First-principles data

According to r2SCAN meta-GGA, Fe2As2O7 in P1 has a computed E_g^dir of 2.15 eV.

At the r2SCAN+U level, Rb2CuNiF6 in C2 shows a computed E_g^dir of 1.28 eV.